First-principles data

Crystal & Space group & Case & Theory & Remark & Result & experimental value \\
\hline
spinel CdIn$_{2}$O$_{4}$ & Fd$\bar{3}$m & - & HSE06 & - & calculated largest energy gap near the Fermi level 2.547 eV; calculated energy separation between the highest filled and lowest empty states 2.547 eV & - \\
cubic ZnS & - & - & DD-RSH-CAM & - & calculated largest energy gap near the Fermi level 4.058 eV; calculated energy separation between the highest filled and lowest empty states 4.058 eV & band gap = 3.6 eV (sphalerite) \\
CdZn$_{4}$S$_{2}$Se$_{3}$ & Imm2 & point defect F$_{S}$ (next to 4 Zn), 1 out of 6 & PBE0 & - & calculated largest energy gap near the Fermi level 1.016 eV; calculated energy separation between the highest filled and lowest empty states 0.993 eV; net μ$_{spin}$ per cell 1 Bohr magnetons; maximum local spin moment 0.103 Bohr magnetons & - \\
In$_{3}$Ga$_{5}$Se$_{6}$S$_{2}$ & Pm & neutral point defect V$_{S}$ (next to 3 Ga), supercell of 32 atoms & HSE06+D3(BJ) & doubtful: the cell, or its vacuum, may be too small for this result & calculated largest energy gap near the Fermi level 1.259 eV; calculated energy separation between the highest filled and lowest empty states 1.259 eV & - \\